Simulation summary

- FrCuCl3 (C2/c): r2SCAN+rVV10 highest spin moment of any atom 0.583 μ_B